{"formula": "MgZnTeSe", "sg": "R3m", "xc": "DFT (r2SCAN)", "Mg rms vibrational amplitude per axis at 0 K [pm]": 6.1, "Mg rms vibrational amplitude per axis at 300 K [pm]": 12.7, "Zn rms vibrational amplitude per axis at 0 K [pm]": 5.0, "Zn rms vibrational amplitude per axis at 300 K [pm]": 12.8, "Se rms vibrational amplitude per axis at 0 K [pm]": 4.6, "Se rms vibrational amplitude per axis at 300 K [pm]": 11.6}
{"formula": "LaCuSi", "sg": "P63/mmc", "case": "electrons", "xc": "HSE06+SOC", "Seebeck coefficient at 900 K and a carrier concentration of 1e+18 cm⁻³ [μV/K]": -31, "Seebeck coefficient at 900 K and a carrier concentration of 1e+19 cm⁻³ [μV/K]": -31, "Seebeck coefficient at 900 K and a carrier concentration of 1e+20 cm⁻³ [μV/K]": -32, "Seebeck coefficient at 900 K and a carrier concentration of 1e+21 cm⁻³ [μV/K]": -36}
{"formula": "magnesium hydrogen sulfate (Mg(HSO4)2)", "sg": "P21/c", "xc": "DFT (r2SCAN)", "specific heat at constant volume at 298 K [kJ/(kg K)]": 0.848}
{"formula": "MoP4O12", "sg": "P-1", "xc": "r2SCAN+U and HSE06", "ωLO,max [cm^-1]": 1376}